Q: What does r2SCAN+rVV10 give for an O atom (in C4H10O3P; bonded to P, and to Mo of the surface; accepting an H bond from O) of reacted BuPO3H2 (split into C4H10O3P (on Mo) and H (on O)) on O(2×1)/Mo(110) with threefold-hollow adsorption at θ_O = 0.5 (coverage 0.55 per nm²) (remark: other products may be lower)?
A: The O–P bond length is 1.53 angstrom, the O–Mo(surf) bond length is 2.16 angstrom, the H···A hydrogen-bond length (accepted from O) is 1.88 angstrom and the perpendicular height above the outermost heavy atom of the adsorbate-free substrate is 0.9 angstrom.